Computed values

compound; space group; system; method; remark; result
4H-SiC; -; boron at an interstitial site, 4H polytype, charge +2, spin 1/2, about C3v symmetry, nucleus: C with 4 Si at 1.87 to 1.89 Å, 2.92 Å from the atom with the most spin, mean of 3 alike; r2SCAN on HSE06 geometries; -; spin density integrated over the atom's Voronoi cell 0.014 electrons
vapor-phase elimination of atomic Cl from ZrCl₂Br to give ZrClBr; -; -; ωB97M-V//ωB97X-D3(BJ); not checked against measurements; BDE at 0 K 5.26 eV
pseudomorphic Ni on bare TiC(100); -; 3 monolayers; r2SCAN+rVV10; -; "work function (WF) 3.92 eV; d_min(first layer–C_sub) 1.86 angstrom; Bader atomic charge averaged over the first layer 0.01 e; absolute Hirshfeld spin moment per atom of the top layer 0.75 μ_B; surface d-band center vs. EF, top layer -1.51 eV"
the reaction CHCHO* → HCO* + CH* on Rh(211); -; -; optB88-vdW//rev-vdW-DF2; not checked against measurements; reaction energy for separately adsorbed reactants and products -0.21 eV
free-standing (100) slab of polar orthorhombic (Pca21) ZrO₂ with 6 cation layers; -; Gd-doped in the outermost cation plane, 2 Zr replaced and 1 O removed per 1×2 cell of 51 Å², no adsorbates, polar axis c; PBEsol on r2SCAN+rVV10 geometries; "not checked against measurements; the doped film is only metastable"; "energy of solution of bixbyite Gd₂O₃ with formation of monoclinic ZrO₂ 0.091 eV per Gd; doping-induced change in the vacuum level difference (dopant-side surface minus opposite surface) -0.75 eV"
gas-phase DEA reaction WF₃Cl₃ + e⁻ → WF₃Cl₂⁻ + Cl; -; -; r2SCAN-D4//ωB97X-D3(BJ); not checked against measurements; thermochemical reaction threshold ΔE(0 K) 0.37 eV
cubic TiC; Fm-3m; random distribution of H on the C sublattice, concentration 24% on the carbon sublattice, 12.0 per 100 sites overall; DFT (PBEsol); -; "shortest H–H distance 2.88 angstrom; smallest separation between any hydrogen atom and its nearest carbon neighbour 2.89 angstrom; smallest separation between any hydrogen atom and its nearest titanium neighbour 2.04 angstrom; shortest C–C distance 2.98 angstrom; smallest separation between any carbon atom and its nearest titanium neighbour 2.01 angstrom; shortest Ti–Ti distance 2.85 angstrom"
rutile SnO₂; P4₂/mnm; hydrogen–vacancy complex (Hᵢ–V_Sn), charge -2, spin 1/2, about C1 symmetry, nucleus: O with 3 Sn at 2.07 to 2.08 Å, 2.65 Å from the atom with the most spin; r2SCAN on HSE06 geometries; -; "electric quadrupole interaction constant eQV_zz/h of O-17 5.26 MHz; spin density integrated over the atom's Voronoi cell 0.081 electrons"
amorphous SiO₂ film surface with an areal OH density of 4.1/nm²; -; "reaction O-[C4H12NSi]* + Ti(NMe2)4 → O-Ti(NMe2)3* + [C4H12NSi]NMe2 (Ti(NMe2)4 = tetrakis(dimethylamido)titanium) at a full inhibitor layer of bis(dimethylamino)dimethylsilane (bound by SiMe2(NMe2)2 + H* → SiC4H12N* + C2H7N; 2.1 per nm²), less one molecule per cell,, supercell area 1.45 nm², p_gas = 10 Pa"; transition-state theory on ωB97M-V//r2SCAN+rVV10; "not checked against measurements; a higher saddle may lie on the way; an unconfirmed saddle; one patch of a glass that a learned potential made; the reference layer relaxed to a lower form; the slab has a lower form; with estimated vibrations"; "log10 of the site-normalized net reaction rate in s⁻¹ at 150 °C, with competing channels neglected -11.2; log10 of the site-normalized net reaction rate in s⁻¹ at 250 °C, with competing channels neglected -9.7; log10 of the site-normalized net reaction rate in s⁻¹ at 350 °C, with competing channels neglected -8.6"
intermediate in the aqueous cleavage of the Si-C bond of Si(OH)3-CH2SiH3 (a cluster model of SiC or SiCO) by HF2⁻; -; "3 further explicit waters, etchant at 1 mol/L, associative path; at this point: adduct"; ωB97M-V/SMD//B3LYP-D4; -; "Si-C WBO (bond to leaving group) 0.75; q_IAO(central Si) 1.81 e; intrinsic atomic orbital (IAO) charge of the departing carbon -1.12 e; Wiberg bond index of the newly formed Si–F bond 0.43"
rhombohedral Pb₂ZrTiO₆; R3m; silicon at an interstitial site, chemical potentials referenced to the elemental phases; HSE06 hybrid DFT; "a lower state may be missing; not checked against measurements"; "E_form (EF at midgap) -1.62 eV; most stable charge state with the Fermi level at midgap 4 e; formation energy at the VBM for charge state +4 -9.48 eV; formation energy at the VBM for charge state +2 -3.42 eV"
CH₃ adsorbed on Si-terminated IrSi(011) (axes b < a < c); -; -; RPBE//rev-vdW-DF2; the same calculation in rev-vdW-DF2 missed its lab check; "chemisorption or physisorption energy (negative if bound) -2.30 eV; formation energy (reference species: CH₄(g), H₂(g)) 0.07 eV"
c-Si; -; zinc–platinum complex (Zn_Si–Pt_Si), net spin moment: 0 μB for charge 0, 1 μB for charge -1; r2SCAN meta-GGA; -; "configuration-coordinate difference ΔQ between the q = 0 and q = -1 equilibrium geometries 2.74 amu^½ Å; ΔR_max between charge states 0 and -1 0.16 angstrom"
supported Sn_4 cluster on bare AlN(10-10); -; most stable configuration found, no reaction with the surface; HSE06+D3(BJ)//r2SCAN+rVV10; "the same calculation in r2SCAN+rVV10 missed its lab check; the program warned about an electronic state"; "energy per atom to break the cluster up completely into isolated adatoms on the surface 0.66 eV; binding energy per atom relative to free atoms (positive = bound) 3.58 eV; E_frag (2 + 2 atoms, fragments adsorbed) 1.35 eV"
S in place of one Co atom 3.8 Å below the Si-terminated CoSi2(111) surface; -; -; BEEF-vdW on rescaled rev-vdW-DF2 geometries; "the same calculation in rev-vdW-DF2 missed its lab check on pure metals; the thin clean slab is slightly more stable with its upper planes slid"; substitutional defect formation energy E_f (μ_S from gas-phase H₂S minus H₂, μ_Co from the ferromagnetic elemental solid) 2.19 eV
gas-phase ion-pair formation e⁻ + HfMeF → HfMe⁺ + F⁻ + e⁻; -; -; ωB97M-V//ωB97X-D3(BJ); "not checked against measurements; the spin-orbit correction may lower a closed shell slightly too much; spin-contaminated"; thermochemical reaction threshold ΔE(0 K) 9.84 eV
one Mg atom on free-standing monolayer GaS with one S vacancy in the upper face; -; where it lands from below; r2SCAN+rVV10; this method missed its lab check; vertical displacement from the sheet midplane, upward positive -4.05 angstrom
amorphous In-Ga-Zn oxide (In:Ga:Zn = 10:1:1); -; "O atom (bonded to 3 In and 1 Zn; 3.92 Å from the defect) at an O vacancy holding one H (charge +1; as H on metal; the missing O was bonded to 4 In; nearest metals In at 2.2 Å, In at 2.2 Å, In at 2.5 Å, In at 3.1 Å and Zn at 3.4 Å)"; r2SCAN meta-GGA; "not checked against measurements; a learned potential made the glass; without the cell's charged background, about 0.2 eV higher per unit of positive charge; with the core hole its sign may differ"; "initial-state contribution to the O 1s binding energy shift from the average over O atoms in the defect-free film 0.43 eV; initial-state ΔBE(O 1s) vs. the same atom without the defect 0.08 eV"
dissociation of SiH* into H* and Si* on Si-terminated C54 TiSi₂(111); -; -; optB88-vdW//rev-vdW-DF2; "not checked against measurements; the surface itself rearranges"; reaction energy for separately adsorbed reactants and products -0.10 eV
gas-phase reaction RuCp2 + C6H5OH → Ru(OC6H5)Cp + CpH; -; "second reactant: a molecular model of a phenolic hydroxyl; surface modeled: an oxidised carbon mask, or a resist"; transition-state theory with Eckart tunneling on ωB97M-V//ωB97X-D3(BJ); not checked against measurements; "high-pressure-limit log₁₀(reaction efficiency per collision) at 100 °C -31.6; high-pressure-limit log₁₀(reaction efficiency per collision) at 200 °C -26.0; high-pressure-limit log₁₀(reaction efficiency per collision) at 300 °C -22.4; high-pressure-limit log₁₀(reaction efficiency per collision) at 400 °C -19.8"
AlN in the flat-layer P6_3/mmc-type hexagonal structure (planarity imposed), 8.33% of cation sites occupied by Lu; -; wz (0001) in-plane lattice, ε∥ = +2%, 1 SQS, Al₄₄Lu₄N₄₈; r2SCAN meta-GGA; not checked against measurements; "lattice parameter a 3.224 angstrom; c-axis length 4.384 angstrom"
surface dissociation step SiHCl* + * → SiCl* + H* on Ni/Si-terminated NiSi(111); -; -; rev-vdW-DF2; the saddle is mainly another motion than the bond's breaking; "Si–H distance in the transition state, breaking bond 1.50 angstrom; imaginary frequency of the transition state (magnitude, rigid slab) 33 cm⁻¹; total net Bader charge of the adsorbed species in the TS geometry -0.06 e; ZPE correction to the forward barrier -0.02 eV"
RuAl (CsCl prototype), Σ3 (112)[1-10] symmetric tilt grain boundary, Si on Ru site; -; lowest-energy site, one solute atom per 0.87 nm²; r2SCAN meta-GGA; the host has moments that may be an artifact; "nearest Ru neighbor distance of the Si solute 2.43 angstrom; nearest Al neighbor distance of the Si solute 2.62 angstrom; atoms-in-molecules (AIM) charge of the Si solute atom -0.59 e; V_Voronoi of the Si solute 14.1 Å^3"
7 at.% F-doped silica glass (SiOF) modeled as Si₃₆F₈O₆₈; -; one Cl2 molecule; PBE0-D3(BJ) on r2SCAN+rVV10 geometries; "not checked against measurements; the glass is a bond-switching model"; "median of ETS − E_gas for permeation over 5 cells (TS: highest point of the easiest path through the glass, gas: free-gas reference state) 1.03 eV; median of ETS − E_min for diffusion over 5 cells (TS: highest point of the easiest path through the glass, min: lowest-energy site) 1.43 eV"